{"formula": "the gas-phase dissociative ionization e⁻ + SiF2(NHtBu) → SiF(NHtBu) + F⁺ + 2 e⁻", "xc": "ωB97M-V//ωB97X-D3(BJ)", "remark": "not checked against measurements", "thermochemical threshold energy at 0 K [eV]": 21.79}
{"formula": "tetragonal ZrNi4P2 (zirconium nickel phosphide)", "sg": "No. 136", "case": "r2SCAN structure", "xc": "r2SCAN with spin–orbit coupling", "ballistic conductance per area (across the (001) plane) [×10¹⁵ S/m²]": 0.671, "ballistic conductance per area (across the (100) plane) [×10¹⁵ S/m²]": 0.562, "ballistic conductance per area (across the (110) plane) [×10¹⁵ S/m²]": 0.578, "ballistic conductance per area (across the (101) plane) [×10¹⁵ S/m²]": 0.649, "ballistic conductance per area (across the (111) plane) [×10¹⁵ S/m²]": 0.634}
{"formula": "Al segregating to the (21-31) twin boundary of hexagonal close-packed Ru", "case": "substituting for Ru 0.2 Å from the boundary plane, one solute atom per 0.93 nm²", "xc": "r2SCAN", "remark": "this method missed its lab check", "segregation energy from a substitutional site in bulk Ru (negative if bound) [eV]": -0.47}
{"formula": "the gas-phase dissociation WCl5(NH2) → WCl5 + NH2", "xc": "r2SCAN-D4//ωB97X-D3(BJ)", "remark": "not checked against measurements", "bond dissociation energy at 0 K [eV]": 2.39}
{"formula": "H-transfer step from adsorbed BHCl2 to the Rh(111) surface, BHCl2* → BCl2* + H*", "xc": "rev-vdW-DF2", "remark": "not checked against measurements", "reaction energy (each species adsorbed separately) [eV]": -0.24}
{"formula": "bare Cu(111)", "case": "reaction [C4H9O3P]H* + Hf(OtBu)4 → [C4H9O3P]Hf(OtBu)3* + tBuOH (Hf(OtBu)4 = tetrakis(tert-butoxo)hafnium) at a full inhibitor layer of butylphosphonic acid (bound by BuPO3H2 → PC4H10O3* + ½ H2; 5.4 per nm²), less one molecule per cell,, 1.48 nm² cell, gas at 10 Pa", "xc": "transition-state theory on r2SCAN+rVV10", "remark": "not checked against measurements; a chelated product may be lower; a product has no bond to the surface, and might desorb; the reference layer relaxed to a lower form; the separated products may be too high; with estimated vibrations", "Arrhenius activation energy of desorption of the gaseous product (250 °C) [eV]": 0.59, "log10 of the prefactor of desorption of the gaseous product in s⁻¹ (250 °C)": 13.5, "log10 of the rate constant of desorption of the gaseous product in s⁻¹ (250 °C)": 7.8}
{"formula": "gas-phase ion-pair formation e⁻ + ZrCpCl → ZrCl⁺ + Cp⁻ + e⁻", "xc": "B2GP-PLYP-D3(BJ)//ωB97X-D3(BJ)", "remark": "not checked against measurements", "thermochemical threshold energy at 0 K [eV]": 9.84}
{"formula": "tetragonal (P42/nmc) HfO2 with Y on 6.25% of the cation sites and compensating vacancies on 1.56% of the O sites", "case": "clamped to the polar phase's (001) plane at +1% biaxial strain, in its own lowest orientation, one quasi-random Hf30Y2O63 cell", "xc": "PBEsol", "remark": "not checked against measurements; the tetragonal cell is distorted, and is tetragonal only on average", "shortest edge of the pseudocubic cell [Å]": 5.083, "middle edge of the pseudocubic cell [Å]": 5.093, "longest edge of the pseudocubic cell [Å]": 5.293}
{"formula": "isolated neutral Ar–Sr atom pair", "case": "lowest electronic state found, the interaction energy over the bare nuclei's repulsion", "xc": "scalar-relativistic r2SCAN", "remark": "not checked against measurements", "screening function (0.25 Å apart)": 0.191, "screening function (0.3 Å apart)": 0.150, "screening function (0.35 Å apart)": 0.122, "screening function (0.4 Å apart)": 0.100, "screening function (0.45 Å apart)": 0.0806, "screening function (0.5 Å apart)": 0.0652}
{"formula": "F2 adsorbed on OH-terminated 4H-SiC(0001), with one OH on each top Si atom", "case": "coverage 1.02 per nm², intact", "xc": "r2SCAN+rVV10", "remark": "an idealized termination; at best metastable, as a reacted form is lower in r2SCAN+rVV10", "shortest nonbonded distance from adsorbate F to surface O [Å]": 2.36, "largest change in F-F bond length on adsorption [Å]": 0.027}
{"formula": "amorphous Si3N4 with 4.3×10¹⁴ cm⁻² NH2 and 4.3×10¹⁴ cm⁻² NH", "case": "reaction [C4H7O2]* + MoCl5 → Cl* + [C4H7O2]MoCl4 at a full inhibitor layer of butanoic acid (bound by nPrCOOH + NH2* → C4H7O2* + NH3; 4.3 per nm²), less one molecule per cell,, 1.16 nm² cell", "xc": "r2SCAN+rVV10", "remark": "an unconfirmed saddle; one patch of a glass that a learned potential made; the slab has a lower form", "Bader charge of the reacting Si atom at the transition state [e]": 3.14, "Bader charge of the reacting O atom at the transition state [e]": -1.31, "Bader charge of the reacting Mo atom at the transition state [e]": 2.17, "Bader charge of the reacting Cl atom at the transition state [e]": -0.59}
{"formula": "YF(OH)(H2O)6⁺ (aq)", "case": "dodecahedral, singlet", "xc": "ωB97M-V/SMD//B3LYP-D4 with no outer waters", "intrinsic atomic orbital charge on Y [e]": 1.39, "intrinsic atomic orbital charge on the F ligand [e]": -0.66, "intrinsic atomic orbital charge on the hydroxide ligand [e]": -0.61, "mean intrinsic atomic orbital charge per water ligand [e]": 0.15, "intrinsic atomic orbital charge on the most positive H [e]": 0.430}
{"formula": "clean W(110)", "case": "reaction Mo(CO)6 → Mo(CO)5* + CO* at a full inhibitor layer of bis(dimethylamino)dimethylsilane (bound by SiMe2(NMe2)2 → SiC4H12N* + C2H6N*; 1.3 per nm²), less one molecule per cell,, 1.48 nm² cell, gas at 10 Pa", "xc": "transition-state theory on optB88-vdW//r2SCAN+rVV10", "remark": "not checked against measurements; an unconfirmed saddle; with estimated vibrations", "log10 of the rate constant of the reaction from the adsorbed state in s⁻¹ (250 °C)": 12.1}
{"formula": "gaseous C2F3Br", "case": "name: bromotrifluoroethylene", "xc": "ωB97X-D3(BJ)", "shortest C-F bond length [Å]": 1.316, "longest C-F bond length [Å]": 1.333, "C-C distance [Å]": 1.323, "C-Br bond length [Å]": 1.856}
{"formula": "an adlayer of Me-amd on Si-terminated CoSi2(111)", "case": "1.49 nm² cell, Me-amd: N,N'-dimethylacetamidinate", "xc": "optB88-vdW//rev-vdW-DF2", "remark": "not checked against measurements; at best metastable in rev-vdW-DF2; a forced packing, past saturation", "mean formation energy per adsorbate (4.7 per nm², against CH4(g), NH3(g) and H2(g)) [eV]": 4.26}
{"formula": "isolated neutral B–La atom pair", "case": "lowest electronic state found, classical scattering by the repulsive part of the potential, by centre-of-mass energy", "xc": "scalar-relativistic PBE0", "remark": "not checked against measurements", "momentum-transfer cross section (at 100 eV) [Å²]": 2.84, "momentum-transfer cross section (at 300 eV) [Å²]": 1.58, "momentum-transfer cross section (at 1000 eV) [Å²]": 0.726, "momentum-transfer cross section (at 3000 eV) [Å²]": 0.309}